First-principles data

Formula & System & Theory & Remark & CQ(⁶⁹Ga) [MHz] & Voronoi spin population of the atom [electrons] \\
\hline
wurtzite gallium(III) nitride & gallium-site platinum, charge +1, spin 1, about Cs symmetry, nucleus: Ga with 4 N at 1.93 to 1.96 Å, 3.22 Å from the atom with the most spin & DD-PBE0 on HSE06 geometries & the ground state is unsure & 9.74 & 0.002 \\